First-principles data

Zr2O, (010)-oriented film, roughly 8 angstroms thick
functional: DFT-PBEsol
work function: 3.82 eV

PdZn3 in I4/mmm, (100) surface, 3.7 Å film
functional: DFT-PBEsol
work function: 4.18 eV